When an O atom (bonded to 2 In and 2 Zn; 3.37 Å from the defect) at an O vacancy (charge +2; the missing O was bonded to 1 Ga and 2 Zn; nearest metals Zn at 2.0 Å, Ga at 2.1 Å, Zn at 2.3 Å, In at 3.5 Å and Ga at 3.6 Å) in amorphous InGaZnO_x (In/Ga/Zn molar ratio 4/2/3) is calculated with r2SCAN (remark: such values missed their lab check; a learned potential made the glass), the ¹⁷O quadrupole coupling constant (C_Q) is -2.28 MHz and the quadrupolar asymmetry is 0.36.

When the gas-phase reaction MoOF4 + Si(OH)2(OSiH3)2 → MoO(OSi(OH)(OSiH3)2)F3 + HF (second reactant: a molecular model of a geminal silanol; surface modeled: silica) is calculated with ωB97X-D3(BJ), the H-F bond length in the second product (bond formed by the reaction) is 0.93 Å and the Mayer bond order between the newly bonded H and F atoms in the second product is 0.97.

When the reaction HCOOH* + F* → HCOO* + HF* on Ru(0001) is calculated with optB88-vdW//rev-vdW-DF2 (remark: the same calculation in rev-vdW-DF2 missed its lab check; a lower minimum lies just before the saddle; the top lies below the separated reactants or products), the activation energy relative to the separately adsorbed reactants is -0.13 eV.

When a surface O atom (bonded to Ga, and to Zn of the adsorbate; 0.7 Å above the adsorbate-free surface's top heavy atom) beside the adsorbed product of the step O-H* + O-ZnEt* → (O)2Zn* + C2H6 (earlier: ZnEt2 binds at O-H and loses Et as C2H6) on am-InGaZnO4 with a surface OH concentration of 6.9 per nm² (surface concentration Γ = 0.86 nm⁻²) is calculated with r2SCAN ΔSCF on r2SCAN+rVV10 geometries (remark: its lab check passed, but had no case like this; one small patch, and a learned potential made the glass; the surface is metastable, as it has a lower form; the product may have lower forms), the O 1s core-level binding energy (CLBE, from the surface's pre-adsorption vacuum level, aligned to one measured peak) is 534.73 eV, the O 1s CLS relative to the substrate component is 0.19 eV, the initial-state contribution to the O 1s core-level shift relative to the substrate peak is -0.27 eV and the core-hole screening contribution to the O 1s BE shift relative to the substrate signal is 0.46 eV.

When the reaction Ge-O + H2 → Ge-H + H-O of one molecule with one Ge-O bond in amorphous phase of GeO2 (lowest of all such bonds tested) is calculated with r2SCAN+rVV10 (remark: barely checked against measurements; a learned potential made the glass; probably about 0.2 eV too low, to judge by coupled cluster on molecules; reducing the cations instead may be far more favourable), the E(TS) − E(free molecule) − E(empty glass) is 1.32 eV.

When the gas-phase reaction Co(acac)(C2H4)2 + H2 → CoH(C2H4)2 + Hacac (acac: acetylacetonato) is calculated with ωB97M(2)//PBE0-D3(BJ) (remark: not checked against measurements; a ground state's spin is unsure), the reaction enthalpy at 298 K is 161.9 kJ mol⁻¹.

We ran r2SCAN+rVV10 on the short-circuited Pt/PbTiO3/Pt heterostructure (tetragonal P4mm film, all layers (001)-oriented) (17 cation planes thick, ending in TiO2, fcc Pt strained to fit the film, abrupt single-domain model, with Sn in place of all the outermost cations at its top interface, polarized away from the top interface) (remark: not checked against measurements) and found that its zero-field polarization along the film normal for the mid-film geometry is 90.8 μC/cm2, its D-field in the middle of the film is 90.5 μC/cm2, its out-of-plane strain at the film center relative to bulk with the same in-plane lattice parameters is -0.1 % and its mean out-of-plane polar cation–anion displacement δz in the bulk crystal is 0.41 Å.

We ran DD-PBE0 on HSE06 geometries on Au on Si's site in α-quartz SiO2 [P3221] (charge +1, spin 1, about C1 symmetry, nucleus: O with 2 Si at 1.60 to 1.62 Å, 4.21 Å from the atom with the most spin) and found that its isotropic hyperfine parameter a for ¹⁷O is -0.57 MHz, its b(¹⁷O) in A∥ = a + 2b is -3.19 MHz, its CQ(¹⁷O) is -4.95 MHz and its net unpaired spin inside the atomic Voronoi polyhedron is 0.032 electrons.

When clean monoclinic HfO2(-111) substrate after H2S adsorption (adsorbed as the whole molecule, 0.76 per square nanometre) is calculated with r2SCAN+rVV10 in VASP (remark: not checked against measurements; at best metastable, as a reacted form is lower in r2SCAN+rVV10), the ΔE_ads (negative means binding) is -0.92 eV.

When the reaction Ti(NMe2)4 → Ti(NMe2)3* + NMe2* (Ti(NMe2)4 = tetrakis(dimethylamido)titanium) on clean W(110) (A = 1.13 nm² per cell) is calculated with rev-vdW-DF2//r2SCAN+rVV10 (remark: not checked against measurements), the reaction energy from the separated reactants to the adsorbed products is -2.97 eV.

We ran HSE06 on Si-site Al in hafnon (hafnium orthosilicate) (charge 0, spin 1/2, about Cs symmetry, nucleus: Hf with 8 O at 2.05 to 2.29 Å, 2.2 Å from the atom with the most spin) (remark: a lower, rearranged state exists) and found that its net unpaired spin inside the atomic Voronoi polyhedron is -0.009 electrons, its net p-electron spin within the atom's projector augmented-wave sphere is -0.001 electrons and its d contribution to the site's PAW-sphere spin magnetisation is -0.009 electrons.

When the reaction CH3CH2CHC* → CH3CHCHC* + H* on Si-terminated C49-TiSi2(021) (axes a < c < b) is calculated with harmonic transition-state theory on optB88-vdW//rev-vdW-DF2 (remark: the same calculation in rev-vdW-DF2 missed its lab check on barriers), the log10 of the forward rate coefficient in s⁻¹ at 200 °C is 5.2, the log10 of the forward rate coefficient in s⁻¹ at 300 °C is 6.5, the log10 of the forward rate coefficient in s⁻¹ at 400 °C is 7.5 and the log10 of the backward rate constant in site⁻¹ s⁻¹ at 300 °C and unit coverages is 4.5.

We ran LDA on wurtzite-structure GaN with 16.7% of its cation sites occupied by Sc ((0001) film, -2% biaxial strain, one Ga40Sc8N48 SQS) (remark: not checked against measurements) and found that its static dielectric tensor component ε11 = ε22 at constant strain (3 ∥ c) is 9.99 and its static relative permittivity εr along c at constant strain is 11.33.

When the Be + Pd system (two neutral atoms in free space) (lowest-energy electronic solution found, vs. two non-interacting atoms) is calculated with scalar-relativistic r2SCAN (remark: not checked against measurements), the interatomic potential energy U(r) at r = 1.5 Å is -0.875 eV and the interatomic potential energy U(r) at r = 1.6 Å is -1.921 eV.

When the gas-phase protolysis WCl6 + N2H4 → W(NH2NH)Cl5 + HCl is calculated with ωB97X-D3(BJ), the reacting W-Cl bond length in reactant 1 is 2.27 Å, the Mayer bond order of the reacting W-Cl bond in the first reactant is 1.17, the q(W) (Hirshfeld, reactant 1) is 0.57 e, the bond distance d(H–N) (reactant 2, reacting bond) is 1.02 Å and the H–N Mayer bond order in the second reactant (reacting bond) is 0.99.

When the reaction [C2H3O2]* + AlMe2(OiPr) → Me* + [C2H3O2]AlMe(OiPr)* (AlMe2(OiPr) = isopropoxodimethylaluminium) at a full inhibitor layer of acetic acid (bound by AcOH → C2H3O2* + ½ H2; 6.7 per nm²) on bare Cu(111) (1.48 nm² cell, gas at 10 Pa) is calculated with transition-state theory on rev-vdW-DF2//r2SCAN+rVV10 (remark: not checked against measurements; from a constrained structure, not a true saddle; with estimated vibrations), the Arrhenius activation energy of the reaction from the adsorbed state at 250 °C is 0.69 eV, the base-10 logarithm of the unimolecular rate constant from the adsorbed state in s⁻¹ at 250 °C is 6.4 and the log10 of the reaction probability per impingement at T = 250 °C is -8.4.

We ran r2SCAN+rVV10 on Pca21-phase ZrO2 with yttrium on 6.25% of its cation sites, 1.56% of its O sites vacant to compensate and a further 1.56% vacant without compensation (zero stress, single Zr30Y2O62 SQS, homogeneous polarization switching via Pbcm, O ions crossing the cation planes) and found that its mean anion–cation relative displacement is 0.731 Å and its average dynamical charge per anion along the switching path is -2.01 e.

When the reaction S-H* + Hf(NMe2)4 → S-Hf(NMe2)3* + HNMe2 (first ligand exchange) on Ge(100)-(2×1):SH,H with one SH and one H per dimer and the SH groups aligned along one side of the row (A = 1.28 nm² per surface cell) is calculated with RPBE//r2SCAN+rVV10 (remark: r2SCAN+rVV10 missed its lab check on barriers; a barrierless path may exist; the reference surface relaxed to a lower form), the activation barrier from the adsorbed state is 0.08 eV, the apparent activation energy (TS relative to the separated reactants) is 0.67 eV, the backward barrier from the adsorbed products is 0.48 eV and the maximum uphill energy along the full pathway through desorption, from any state to any later one is 0.67 eV.

When gaseous AlBr3(CO)⁺ (doublet, cation of: tribromo(carbonyl)aluminium) is calculated with ωB97X-D3(BJ), the highest Hirshfeld spin population among the bromine atoms is 0.50 and the Hirshfeld spin on the bound CO is 0.00.

We ran LAK on r2SCAN geometries on an In atom (neighbours O at 2.17, 2.17, 2.18, 2.19, 2.25 and 2.25 Å; nearest metal Zn at 2.98 Å; 4.71 Å from the defect) at an O vacancy (charge +1; the missing O was bonded to 4 Zn; nearest metals Zn at 1.9 Å, Zn at 2.0 Å, Zn at 2.3 Å, Zn at 2.5 Å and Zn at 2.6 Å) in amorphous In-Ga-Zn oxide (In:Ga:Zn = 1:3:6) (remark: not checked against measurements; a learned potential made the glass; it may ionize in a larger cell; the isotropic part lacks core polarization; this form is never the stable one in HSE06) and found that its a_iso(¹¹⁵In) is 101 MHz, its ¹¹⁵In hyperfine coupling tensor principal component (smallest in magnitude) is 100 MHz, its ¹¹⁵In hyperfine interaction along the principal axis of second-strongest coupling is 101 MHz and its ¹¹⁵In A-tensor principal value (largest by absolute value) is 102 MHz.

When a t-ZrO2 (001) slab in vacuum (P42/nmc, 6 cation layers) (reference cell for hkl: 3.6 × 3.6 × 5.2 Å, adsorbate loading per face: 2 HF per 26 Å²) is calculated with r2SCAN on r2SCAN+rVV10 geometries (remark: not checked against measurements; it may have no barrier to the lower form; sensitive to the arrangement of H; only metastable), the size of the vacuum-level shift from one face to the other is 0.01 eV.

We ran r2SCAN on hexagonal vanadium disilicide (remark: not checked against measurements) and found that its (ħω_p,a)² is 5.74 eV² and its cc component of the squared intraband plasma frequency, (ħω_p,cc)² is 12.4 eV².

When a N interstitial defect in alpha-aluminium oxide (defects of charge -3 at 1 × 10²⁰ cm⁻³, no scattering by free electrons or holes) is calculated with HSE06 (partly with r2SCAN force constants) + T-matrix and Boltzmann transport (remark: the same calculation in r2SCAN missed its lab check on dopants that give free carriers; the defect's scattering is probably a little low), the mean defect-induced phonon scattering rate at 2 THz is 1.2 ns⁻¹, the mean defect-induced phonon scattering rate at 3 THz is 7.4 ns⁻¹, the mean defect-induced phonon scattering rate at 4 THz is 44 ns⁻¹, the mean defect-induced phonon scattering rate at 6 THz is 300 ns⁻¹, the mean defect-induced phonon scattering rate at 8 THz is 230 ns⁻¹ and the mean defect-induced phonon scattering rate at 12 THz is 270 ns⁻¹.

When O in place of one Si atom 4.5 Å below the Si-terminated CoSi2(111) surface (O relaxes off the site) is calculated with r2SCAN+rVV10 on rescaled rev-vdW-DF2 geometries (remark: the same calculation in rev-vdW-DF2 missed its lab check on pure metals; the thin clean slab is slightly more stable with its upper planes slid; in this small cell a structure with slid planes lies lower; reference state: in this small cell a structure with slid planes lies lower), the seg. energy (ref. like site at depth 6.1 Å, negative favors this site) is -0.02 eV.